1. a single Cu adatom at a close-packed step, with Sn in every second site of its edge, of Cu(100): transition-state theory on PBEsol with r²SCAN+rVV10's prefactor (remark: the same calculation in r2SCAN+rVV10 missed its lab check on barriers; the adatom is metastable, as it's lower once it enters or rearranges the surface; the added element's arrangement is assumed) per-path rate constant for hopping along the foot of the step at 25 °C 250000 s⁻¹, per-path rate constant for hopping along the foot of the step at 100 °C 6.7e+06 s⁻¹, per-path rate constant for hopping along the foot of the step at 250 °C 2.9e+08 s⁻¹, per-path rate constant for hopping along the foot of the step at 400 °C 2.3e+09 s⁻¹